Computed values

| Compound | Space group | Functional | Remark | Energy of mixing from MnSn4Te5 and MnSn4Se5 in the I4 structure [meV/atom] |
|---|---|---|---|---|
| MnSn₄Te₄Se | No. 79 | hybrid DFT (HSE06) | doubtful: it includes the strain energy of another functional's geometry | -0.985 |